Calculated properties

short-circuited metal-insulator-metal stack (metal: Mo(110), insulator: wurtzite Al0.67Sc0.33N(0001)), 8 cation planes thick, ordered alloy with zigzag chains of the rarer cation, bcc Mo strained to fit the film, single domain, with 1/3 O added for each outermost cation at its top interface, polarized away from the top interface, at the interface that the polarization points away from
functional: r2SCAN+rVV10
remark: not checked against measurements; an interface reacted
Δz_max of the film's O beyond its outermost cations: 1.88 Å

polar o-phase (Pca21) Hf0.5Zr0.5O2 (111) layer between two grounded Rh (111) contacts, 6 cation planes thick, ordered alloy, fcc Rh strained to fit the film, abrupt single-domain model, polarization counted from cubic fluorite, with 1/2 N added for each outermost cation at its top interface, polarized away from the top interface, at the interface that the polarization points away from
functional: r2SCAN+rVV10
remark: not checked against measurements
Δz_max of the film's O beyond its outermost cations: 1.22 Å